Computed values

Compound, System, Functional, Remark, Intrinsic coercive field from the path's steepest slope (forward) [MV/cm], Intrinsic coercive field from the path's steepest slope (backward) [MV/cm]
Mg-doped polar orthorhombic HfO2 (Pca2₁) with Mg on 3.12% of cation sites and charge-compensating vacancies on 1.56% of O sites, "(001) film at -3% biaxial strain, one quasi-random Hf31MgO63 cell, uniform polarization reversal with the polar and spacer layers swapping roles", DFT-LDA, the same calculation in r2SCAN+rVV10 missed its lab check; real films switch at far lower fields, 15.7, 14.5